Computed values

When ZrNiSi (No. 139) is calculated with HSEsol+SOC, the electronic density of states near the Fermi level (within about 0.2 eV) is 0.461 states/eV per atom. We ran SCAN on WCu3 (No. 221) and found that its electronic density of states near the Fermi level (within about 0.2 eV) is 1.087 states/eV per atom, its mean Fermi velocity ⟨vF⟩ is 2.408 10⁵ m/s, its degree of spin polarisation around EF is -49.92 % and its largest atomic spin magnetic moment is 0.785 Bohr magnetons. We ran DFT (PBEsol) on MgRu2Al3 (No. 123) and found that its electronic density of states near the Fermi level (within about 0.2 eV) is 0.236 states/eV per atom, its modulus of rigidity (Hill average) is 88.07 GPa, its VRH Young's modulus is 213.8 GPa, its c11 is 283.3 GPa, its c12 is 90.27 GPa and its c13 is 81.52 GPa. When TiMnAl2 (No. 123) is calculated with HSE06 hybrid DFT (remark: doubtful: the cells may be in different spin or electronic states, so their differences needn't come from the stated change), the electronic density of states near the Fermi level (within about 0.4 eV) is 0.374 states/eV per atom and the degree of spin polarisation around EF is -39.13 %. We ran r2SCAN meta-GGA on In2BNP2 (Cm) (-1.5% uniaxial strain along [001]) and found that its atomic volume is 17 Å^3/atom. We ran DFT (PBEsol) on D019 Mn3Ge and found that its electronic density of states near the Fermi level (within about 0.2 eV) is 1.288 states/eV per atom, its degree of spin polarisation around EF is 52.36 % and its largest atomic spin magnetic moment is 1.463 Bohr magnetons. Experiment gives it an ordered moment of 2 μB (hexagonal, for Mn, neutron diffraction). When VSiC2 (No. 31) is calculated with MACE-MPA-0 (machine-learned potential), the bulk modulus is 166 GPa. When SrAl4O7 (C2/c) (-1% uniaxial strain along [010]) is calculated with r2SCAN meta-GGA (remark: without LO-TO splitting), the maximum zone-center phonon frequency (no LO-TO splitting) is 971 cm-1.